Calculated properties

compound & symmetry & system & theory & remark & A$_{iso}$(⁵⁷Fe) [MHz] & anisotropic ⁵⁷Fe hyperfine coupling constant b (A∥ = a + 2b) [MHz] \\
\hline
beta-Ga$_2$O$_3$ & C2/m, monoclinic & Fe–Zn defect pair ($\mathrm{Fe_{Ga}}$–$\mathrm{Zn_{Ga}}$), charge +2, spin 3, on the Ga site with 4 O at a mean 1.84 Å and the Ga site with 6 O at a mean 2.00 Å, about C1 symmetry, nucleus: Fe with 6 O at 1.78 to 2.16 Å, part of the defect and with the most spin & PBEsol on HSE06 geometries & transition-metal guests' couplings missed their lab check; the ground state is unsure; not a gapped ground state in this method; the orbital term is left out, and may be large & -8.98 & 2.78 \\